When ordered In₀.₂Ga₀.₈N [I4̄m2] is calculated with revPBE+D3(BJ), the atomic volume is 12 Å^3/atom.